- Re_6 cluster on α-Al2O3(0001) hydroxylated with 15.3 bridging OH per nm², most stable 3D or vertical isomer: r2SCAN+rVV10 d_min(Re-Re) in the cluster 2.39 Å, distance to the nearest surface O atom 2.23 Å, cluster net charge from Bader analysis 0.09 e, cluster-projected net spin moment, Hirshfeld scheme 1.7 μB, adhesion energy of the cluster to the support, without cluster relaxation energy (positive = attractive) 3.58 eV